We ran DFT-PBEsol on SrFe<sub>2</sub>S<sub>4</sub> (No. 87) and found that its electron effective mass m* is 1.75 m_0.
When ordered Cs<sub>0.5</sub>K<sub>0.5</sub>LiTe (No. 164) is calculated with WC, the electron effective mass m* is 0.24 m_0.
When CdAlInSeTe<sub>3</sub> (No. 1) is calculated with DFT (LDA), the electron effective mass m* is 0.12 m_0.
We ran BLYP on BaCd<sub>2</sub>C<sub>3</sub>N<sub>6</sub> (No. 12) (remark: doubtful) and found that its electron effective mass m* is 0.81 m_0.